First-principles data

monoclinic Mo2As3 in C2/m by r²SCAN => interband imaginary permittivity ε″ at 3 eV 18, interband imaginary permittivity ε″ at 5 eV 16
spinel CuCo2S4 by r²SCAN => interband imaginary permittivity ε″ at 0.5 eV 40, interband imaginary permittivity ε″ at 0.75 eV 12, interband imaginary permittivity ε″ at 1 eV 3.0, interband imaginary permittivity ε″ at 1.25 eV 7.7, interband imaginary permittivity ε″ at 1.5 eV 11, interband imaginary permittivity ε″ at 2 eV 16